[transition-state theory on optB88-vdW//r²SCAN+rVV10] amorphous SiO₂ surface with an OH density of 4.1 nm⁻², triethylaluminium adsorbed on a full inhibitor layer of (dimethylamino)trimethylsilane (bound by SiMe3(NMe2) + H* → SiC3H9* + C2H7N; 2.8 per nm²), less one molecule per cell,, 1.45 nm² cell, gas at 10 Pa (remark: not checked against measurements; one patch of a glass that a learned potential made; the slab has a lower form; with estimated vibrations): log10(equilibrium coverage) of the molecularly adsorbed species at 250 °C, as a fraction of sites and with reactions neglected = -4.0
[transition-state theory on optB88-vdW//r²SCAN+rVV10] a-Si₃N₄ surface bearing 4.3 NH₂ groups and 4.3 NH groups per nm², benzaldehyde adsorbed, 1.16 nm² cell, gas at 10 Pa (remark: not checked against measurements; one patch of a glass that a learned potential made; the slab has a lower form): log10(equilibrium coverage) of the molecularly adsorbed species at 250 °C, as a fraction of sites and with reactions neglected = -5.4
[transition-state theory on optB88-vdW//r²SCAN+rVV10] bare TiN(100) slab, MoOCl4 adsorbed on a full inhibitor layer of bis(dimethylamino)dimethylsilane (bound by SiMe2(NMe2)2 → SiC4H12N* + C2H6N*; 1.1 per nm²), less one molecule per cell,, 1.78 nm² cell, gas at 10 Pa (remark: not checked against measurements; its electronic state is in doubt; with estimated vibrations): log10(equilibrium coverage) of the molecularly adsorbed species at 400 °C, as a fraction of sites and with reactions neglected = 0.0
[transition-state theory on rev-vdW-DF2//r²SCAN+rVV10] clean (110) facet of W, tetrakis(tert-butoxo)hafnium adsorbed on a full inhibitor layer of 3-hexyne (bound by hexyne → C6H9* + ½ H2; 3.4 per nm²), less one molecule per cell,, 1.48 nm² cell, gas at 10 Pa (remark: not checked against measurements; its electronic state is in doubt; with estimated vibrations): log10(equilibrium coverage) of the molecularly adsorbed species at 250 °C, as a fraction of sites and with reactions neglected = -9.4
[transition-state theory on rev-vdW-DF2//r²SCAN+rVV10] amorphous HfO₂ surface with an OH density of 6.7 nm⁻², H2 adsorbed on a full inhibitor layer of butanethiol (bound by BuSH + OH* → C4H9S* + H2O; 3.3 per nm²), 1.19 nm² cell, gas at 10 Pa (remark: r2SCAN+rVV10 missed its lab check on layers' densities and losses; one patch of a glass that a learned potential made): log10(equilibrium coverage) of the molecularly adsorbed species at 250 °C, as a fraction of sites and with reactions neglected = -8.1
[transition-state theory on optB88-vdW//r²SCAN+rVV10] clean (111) facet of Cu, MoO2Cl2 adsorbed on a full inhibitor layer of butylphosphonic acid (bound by BuPO3H2 → PC4H10O3* + ½ H2; 5.4 per nm²), less one molecule per cell,, 1.48 nm² cell, gas at 10 Pa (remark: not checked against measurements; the reference layer relaxed to a lower form; with estimated vibrations): log10(equilibrium coverage) of the molecularly adsorbed species at 400 °C, as a fraction of sites and with reactions neglected = -9.4
[transition-state theory on optB88-vdW//r²SCAN+rVV10] clean (101̄0) facet of Ru, butanethiol adsorbed, 0.92 nm² cell, gas at 10 Pa (remark: not checked against measurements; its electronic state is in doubt; r2SCAN+rVV10's magnetism here may be an artefact): log10(equilibrium coverage) of the molecularly adsorbed species at 250 °C, as a fraction of sites and with reactions neglected = 0.0
[transition-state theory on rev-vdW-DF2//r²SCAN+rVV10] bare Mo(110), Mo(CO)6 adsorbed on a full inhibitor layer of CF3COOH (bound by CF3COOH → C2OF3* + O* + ½ H2; 3.9 per nm²), less one molecule per cell,, 1.54 nm² cell, gas at 10 Pa (remark: not checked against measurements; with estimated vibrations): log10(equilibrium coverage) of the molecularly adsorbed species at 250 °C, as a fraction of sites and with reactions neglected = -7.7
[transition-state theory on rev-vdW-DF2//r²SCAN+rVV10] amorphous Al₂O₃ surface with an OH density of 7.2 nm⁻², WCl5 adsorbed on a full inhibitor layer of aniline (bound by aniline + OH* → C6H6N* + H2O; 4.5 per nm²), 1.11 nm² cell, gas at 10 Pa (remark: not checked against measurements; one patch of a glass that a learned potential made; the slab has a lower form; with estimated vibrations): log10(equilibrium coverage) of the molecularly adsorbed species at 400 °C, as a fraction of sites and with reactions neglected = -10.6
[transition-state theory on r²SCAN+rVV10] Si(100)-(2×1) with two H per dimer, one on each dimer atom, bis(cyclopentadienyl)dimethylhafnium adsorbed, 1.18 nm² cell, gas at 10 Pa (remark: not checked against measurements): log10(equilibrium coverage) of the molecularly adsorbed species at 250 °C, as a fraction of sites and with reactions neglected = -9.3